Simulation summary

Formula & Symmetry & Case & Functional & Remark & Result \\
\hline
tetragonal YCo2Ga2 & P4/nmm, no. 129 & - & MACE-MPA-0 (machine-learned potential) & - & Voigt–Reuss–Hill shear modulus 28.20 GPa; Hill Young's modulus EH 77.47 GPa; elastic stiffness c11 143.5 GPa; elastic stiffness c12 60.01 GPa; elastic stiffness c13 94.99 GPa; elastic stiffness c33 145.4 GPa \\
monoclinic ordered MoSe0.5Te1.5 & C2/m, no. 12 & - & r2SCAN+rVV10 & - & mh* (harmonic average over directions) 1.928 m₀ \\
trigonal V2CoNi2Si4 & P3m1, no. 156 & - & PBEsol+DMFT & - & largest local d moment surviving at long times in the paramagnet 0.883 Bohr magnetons; largest instantaneous d-electron local moment 2.111 Bohr magnetons \\
tetragonal CaLaYAg & P4mm, no. 99 & (110) surface, 7.7 Å film & r²SCAN & - & density of states within about 0.2 eV of the Fermi energy 1.103 states/eV per atom \\
half-Heusler TiIrAs & - & - & HSE06 & - & longitudinal sound velocity vl (polycrystalline) 5.359 km s⁻¹; transverse acoustic velocity vT in polycrystalline form 2.708 km s⁻¹; θD^el 352.3 K \\
tetragonal Pd4Si & P4/nbm, no. 125 & (100) surface, 11.0 Å film & r²SCAN & - & density of states within about 0.2 eV of the Fermi energy 0.384 states/eV per atom \\
AgInSe2 (silver indium selenide) & - & film with its surfaces parallel to the (11-20) planes, about 9 Å thick (on the ordered crystal's own axes) & HSE06 & - & computed bandgap 1.49 eV \\
trigonal ZrSn3S7Se & P3m1, no. 156 & neutral vacancy on the tin sublattice (site 2 of 3), 36-atom cell & r2SCAN+D3(BJ) & - & computed energy gap between occupied and unoccupied states 0.103 eV \\
tetragonal Sc3Zn2In & P4/mmm, no. 123 & - & mBEEF & - & density of states within about 0.4 eV of the Fermi energy 0.687 states/eV per atom \\
orthorhombic La2Zn4Ga3Sn & C222, no. 21 & substitutional zirconium on the lanthanum site, 1 in 6 & r²SCAN & - & lattice parameter a 6.096 Å; unit cell dimension b 6.083 Å; unit cell dimension c 10.72 Å; average distance from the dopant site to its 17 nearest neighbors 3.351 Å; volume change per atom -2.509 % \\
Li2PtO3 & C2/m & (010) surface, 13.5 Å film & HSE06 & doubtful: it includes the strain energy of another functional's geometry & specific surface energy 3.54 J/m² \\
MgHgS2 & Cm & Cu substituting for Mg (site 2 of 2), 1 in 8 & r2SCAN+D3(BJ)-ATM & - & net spin magnetization integrated over the cell 1 Bohr magnetons; largest atomic spin magnetic moment 0.422 Bohr magnetons \\
orthorhombic CrIr5 & Cmmm, no. 65 & (010) surface, 11.4 Å film & HSE12 & - & density of states within about 0.2 eV of the Fermi energy 0.553 states/eV per atom; electron spin polarization in an energy window around EF 22.46 %; largest atomic spin magnetic moment 2.940 Bohr magnetons \\
SrRh2Sn2 & P4/nmm & - & SOGGA & - & density of states within about 0.4 eV of the Fermi energy 0.592 states/eV per atom \\
marcasite-type nickel diselenide & - & (100) surface, 7.3 Å film & HSE06 & doubtful: it includes the strain energy of another functional's geometry & specific surface energy 0.69 J/m² \\
tetragonal Nb5Ir4Zn & P4/mmm, no. 123 & substitutional vanadium on the niobium site (site 2 of 3), 1 in 20 & BEEF-vdW & - & density of states within about 0.4 eV of the Fermi energy 0.837 states/eV per atom \\
monoclinic PdPtSn & P21/m, no. 11 & - & PBEsol & - & density of states within about 0.4 eV of the Fermi energy 0.278 states/eV per atom \\
W3Mo & C2/m & neutral W vacancy (site 2 of 3), 32-atom cell & r²SCAN & - & density of states within about 0.4 eV of the Fermi energy 0.482 states/eV per atom \\
Nb4ZnSnC2 & P-6m2 & (11-20) surface, 4.8 Å film & PBEsol & - & specific surface energy 2.39 J/m² \\
La3YPt8 & Cm & Ca substituting for La (next to 4 La and 12 Pt), 1 in 9 & r²SCAN & doubtful: the average over energy may be far from the value at the Fermi level itself, and can even change the other way & density of states within about 0.4 eV of the Fermi energy 0.483 states/eV per atom \\
γ-Y2Si2O7 & P21/c & Cd substituting for Y, 1 in 8 & r²SCAN & - & lattice parameter a 4.709 Å; unit cell dimension b 10.84 Å; unit cell dimension c 5.590 Å; average distance from the dopant site to its 6 nearest neighbors 2.298 Å; volume change per atom -0.025 % \\
tetragonal Sc4SiS3 & I4/mmm, no. 139 & substitutional tellurium on the sulfur site (site 1 of 2), 1 in 12 & HSE06 & - & density of states within about 0.4 eV of the Fermi energy 0.304 states/eV per atom \\
orthorhombic Y6PdCu5 & Cmmm, no. 65 & (010) surface, 7.3 Å film & r2SCAN+SOC & - & density of states within about 0.2 eV of the Fermi energy 0.821 states/eV per atom \\
orthorhombic In7GeN6As2 & Pmm2, no. 25 & far pair & HSE06 & - & density of states within about 0.4 eV of the Fermi energy 0.096 states/eV per atom \\